Simulation summary

We ran HISS on V2CO (I41/amd) and found that its atomic volume is 9.0 Å3/atom.

When ordered LaAlSe0.5S1.5 (Cm) is calculated with BEEF-vdW, the atomic volume is 23.5 Å3/atom.